BaPd2Sn [R-3m]
functional: MACE-MPA-0 (machine-learned potential)
formation energy per atom: -0.69 eV per atom

monoclinic AuSbS2 [Pm]
functional: r2SCAN+D4
formation energy per atom: -0.08 eV per atom

monoclinic Sr5CaO6 [C2/m]
functional: LDA
remark: doubtful: it includes the strain energy of another functional's geometry
formation energy per atom: -3.14 eV per atom

monoclinic ordered Zr0.5Ti0.5Ge0.5Si1.5 [C2]
functional: r2SCAN
formation energy per atom: -0.47 eV per atom